1. VNbTiHfO8 [Cm, no. 8]: PBE atomic volume 12.8 Å³ per atom
2. TiGeSi2O8 [C2, no. 5]: PBEsol atomic volume 16.5 Å³ per atom